First-principles data

Calculations on Tl2PdF3Br (Amm2) with HSE06 yield an enthalpy of formation of -1.45 eV/atom.
Calculations on calcium zinc oxide (CaZnO2) (Pnma) with r²SCAN yield a mass density of 4.801 g/cm³, an average nearest-neighbour interatomic distance of 2.067 angstrom, a unit cell dimension a of 5.579 angstrom, a lattice parameter b of 3.184 angstrom, a unit-cell edge length c of 10.71 angstrom and an average distance from the Ca site to its 7 nearest neighbors of 2.437 angstrom.